{"formula": "triclinic NbAsO5", "sg": "P-1", "xc": "hybrid DFT (HSE06)", "magnetization M [Bohr magnetons per atom]": 0.00}
{"formula": "orthorhombic LiBrO3", "sg": "Pnma", "xc": "DFT (r2SCAN)", "theoretical density [g/cm^3]": 3.82, "decomposition energy ΔEd (compound minus competing phases) [meV per atom]": 82, "cohesive energy Ec [eV per atom]": 2.92, "observed": "LiBrO3 (phase not stated): density 3.62 g/cm³ (298 K, pycnometry)"}
{"formula": "3C-SiC", "sg": "F-43m", "xc": "an optimally tuned hybrid (PBE-based)", "calculated lowest direct band gap minus fundamental band gap from the optimally tuned hybrid [eV]": 3.48, "tuned short-range Fock exchange fraction α [%]": 24.1, "WF spread Ω for the orbital used to tune the hybrid [Å²]": 2.16}
{"formula": "tetragonal lithium gallium oxide LiGaO2", "sg": "P4_12_12", "xc": "a calculation of effective masses (r2SCAN on HSE06's structure, without spin-orbit coupling)", "energy separation between the CBM and the opposite-spin conduction band edge [eV]": 0.00, "energy separation to the next conduction band at the CBM [eV]": 3.57, "minimum energy spacing between the highest and second-highest valence bands near the band edge [eV]": 0.00, "mh* along the lightest direction [m_e]": 2.20, "hole effective mass in the heaviest direction [m_e]": 4.31, "splitting between the spin-up and spin-down valence band maxima [eV]": 0.00}
{"formula": "Sb2TeS2", "sg": "R3m", "xc": "r2SCAN+rVV10", "heat of formation [eV per atom]": -0.21}
{"formula": "monoclinic mercury zinc telluride HgZn2Te3", "sg": "Cc", "case": "(33-1) facet", "xc": "DFT (r2SCAN)", "surface energy σ [J m⁻²]": 0.26}
{"formula": "rhombohedral As2TeSe2", "sg": "R-3m", "xc": "r2SCAN+D4", "shear modulus [GPa]": 23, "modulus of elasticity in tension [GPa]": 58}
{"formula": "rhombohedral CaGa2Si2As2", "sg": "R-3m", "xc": "DFT (r2SCAN)", "ε∞ (r2SCAN)": 11.71}
{"formula": "orthorhombic sodium nitride Na2N", "sg": "Fmm2", "xc": "rev-vdW-DF2", "magnetization M [Bohr magnetons per atom]": 0.00}
{"formula": "6H-Ba3Cr2MoO9", "xc": "r2SCAN+U", "maximum on-site magnetic moment [μB]": 2.30, "magnetization [T]": 0.00, "energy change from FM to the most stable non-FM ordering [meV per magnetic atom]": -68}
{"formula": "orthorhombic tantalum chromium boride TaCrB2", "sg": "Amm2", "xc": "DFT (PBEsol)", "heat of formation [eV per atom]": -0.65}
{"formula": "hexagonal NaBC5", "sg": "P-6m2", "xc": "G0W0@r2SCAN, with spin-orbit coupling where it matters, averaged at 300 K, over all directions", "average electron effective mass me* from G0W0 [m_e]": 0.16}
{"formula": "ZnGaAl2", "sg": "P4/mmm", "case": "(100) surface", "xc": "r2SCAN+rVV10", "surface energy σ [J m⁻²]": 0.97}
{"formula": "monoclinic rubidium thorium selenide Rb12Th6Se19", "sg": "Cm", "xc": "hybrid DFT (HSE06)", "calculated band gap Eg [eV]": 2.91}
{"formula": "monoclinic copper titanium oxide CuTiO3", "sg": "C2/m", "xc": "a learned potential, harmonic, on a structure that the potential relaxed and DFT didn't", "MLIP-predicted lowest ω_opt(Γ) (< 0 if imaginary) [cm⁻¹]": 129, "maximum phonon frequency at Γ from a machine-learned interatomic potential (no NAC) [cm⁻¹]": 764, "MLIP-predicted frequency of the softest cell-doubling mode (negative for an unstable mode) [cm⁻¹]": 54, "most negative phonon frequency (MLIP, 0 if no imaginary modes) [cm⁻¹]": 0, "maximum phonon frequency (machine-learning potential) [cm⁻¹]": 872, "mean phonon frequency ⟨ω⟩ (MLIP) [cm⁻¹]": 375}
{"formula": "triclinic scandium titanium oxide Sc4Ti3O12", "sg": "P-1", "case": "(112) facet", "xc": "DFT (r2SCAN)", "surface energy σ [J m⁻²]": 0.91}